Simulation summary

Li₂IrOsO₆ (R-3) (biaxial ε_∥ = -1%, (0001) plane) was studied in PBE, where its strain normal to the (0001) plane equals 1.058 %.
Ga₃Al₃As₅Sb (P3m1) (biaxial ε_∥ = +1%, (0001) plane) was studied in PBEsol, where its strain normal to the (0001) plane equals -0.499 %.
Within r2SCAN, NaCrSe₂ (R-3m) (biaxial ε_∥ = +1%, (0001) plane) is found to have a strain normal to the (0001) plane of -0.695 %.
MgCdZn₂O₄ (P3m1) (biaxial ε_∥ = +0.75%, (0001) plane) was studied in PBEsol, where its strain normal to the (0001) plane equals -0.776 %.
Within PBEsol, HfTa₄C₅ (R-3m) (biaxial ε_∥ = -0.5%, (0001) plane) is found to have a strain normal to the (0001) plane of 0.356 %.
Sn₂SiGe₃ (P3m1) (biaxial ε_∥ = +2%, (0001) plane) was studied in PBEsol, where its strain normal to the (0001) plane equals -0.910 %.
LiVF₃ (R-3) (biaxial ε_∥ = -4.5%, (0001) plane) was studied in PBEsol, where its strain normal to the (0001) plane equals 3.274 %.
Within PBEsol, TiSiC₂ (P3m1) (biaxial ε_∥ = +3%, (0001) plane) is found to have a strain normal to the (0001) plane of -1.984 %.
Within PBEsol, Cu2CdSnO4 (P-3m1) (+3.6% biaxial strain in the (0001) plane) is found to have a strain normal to the (0001) plane of -2.638 %.
Within PBE, Si2GeC (P63mc) (+4.5% biaxial strain in the (0001) plane) is found to have a strain normal to the (0001) plane of -1.414 %.
Pt₃SeS₅ (P3m1) (biaxial ε_∥ = -1.5%, (0001) plane) was studied in rev-vdW-DF2, where its strain normal to the (0001) plane equals 3.437 %.
ScVAs₂ (R-3m) (biaxial ε_∥ = -1.6%, (0001) plane) was studied in PBEsol, where its strain normal to the (0001) plane equals 1.606 %.